First-principles data

With PBEsol ΔSCF on r2SCAN+rVV10 geometries, we obtain for a surface Hf atom (bonded to 6 O, and to C of the adsorbate; 1.3 Å below the adsorbate-free surface's top heavy atom; one of 3 alike) beside intact adsorbed MgCp2 on bare monoclinic HfO2(-111) (coverage 0.76 per nm²) (remark: its lab check passed, but had no case like this; partly dissociated, with a bond stretched by over 18%; less sure for a transition metal in a compound) a Hf 4f7/2 core-level shift with respect to the substrate line of 0.09 eV. With DD-RSH-CAM, we obtain for Mn on the Zr site in HfZrO₄ (HZO) [Cmmm] (remark: less sure for a partly filled d or f shell; this method missed its lab check) a (−/2−) thermodynamic transition level above the valence band edge of 2.97 eV and a (−/2−) thermodynamic transition level below the conduction band edge of 3.55 eV. With hybrid DFT (HSE06), we obtain for polar o-phase Hf₀.₅Zr₀.₅O₂ (Pca2_1) doped with Sr on 3.12% of cation sites, with 1.56% of the O sites vacant for charge compensation and a further 3.12% vacant uncompensated (stress-free, one quasi-random Zr16Hf15SrO61 cell) (remark: not checked against measurements) a calculated Eg (counting any defect levels) of 1.9 eV. Calculations on Fe on Ga's site next to Zn on Ga's site in β-Ga2O3 [C2/m] (charge 0, spin 2, on the Ga site with 4 O at a mean 1.84 Å and the Ga site with 6 O at a mean 2.00 Å, about C1 symmetry, nucleus: O with 2 Ga at 1.85 to 1.86 Å and 1 Fe at 1.92 Å, 1.92 Å from the atom with the most spin) with hybrid DFT (HSE06) yield a p-orbital spin population in the atom's PAW sphere of 0.052 electrons. With PBE0-D3(BJ)//ωB97X-D3(BJ), we obtain for gas-phase ligand exchange between ZrF₄ and BCl₃ to form ZrClF₃ and BCl₂F (remark: not checked against measurements) an enthalpy change at 298 K from the separated reactants to the singlet activated complex of step 1 of 2 of -6.2 kJ mol⁻¹. With HSE06 on r2SCAN geometries, we obtain for a Ga atom (bonded to 4 O; 2.26 Å from the defect) at interstitial H (charge +1; as a hydroxyl; nearest metals Ga at 2.3 Å, Zn at 2.3 Å, Zn at 2.7 Å, Ga at 2.8 Å and In at 3.0 Å) in a-InGaZnO₄ at a low density of 5.53 g/cm³ (remark: such values missed their lab check; a learned potential made the glass) a gallium-71 quadrupolar coupling C_Q of 22.0 MHz. With HISS, we obtain for interstitial H in amorphous In-Si oxide (In:Si = 14:1) (152-atom sample no. 6) (remark: a learned potential made the glass; not checked against measurements) a (+1/-1) transition level below the conduction band minimum (most stable site for each charge state, hydride only for charge -1) of -1.20 eV. Calculations on the reaction Ru(cymene)(chd)* → Ru(cymene)* + chd* on Ru(0001) precovered with 5.7 NH per nm² (1.59 nm² cell, chd: 1,3-cyclohexadiene, cymene: p-cymene) with harmonic transition-state theory on rev-vdW-DF2 (remark: this method missed its lab check on clean surfaces' barriers; the barrier may be too high, as the path starts above the reactants' lowest state; may be too fast, as any rise to the separated fragments isn't counted) yield a log10 k_fwd (s⁻¹) at 200 °C of -11.8, a log10 k_fwd (s⁻¹) at 300 °C of -7.6, a log10 k_fwd (s⁻¹) at 400 °C of -4.6 and a log10(sr) at 300 °C, with sr the reactive sticking coefficient without blocking by the layer of -16.1.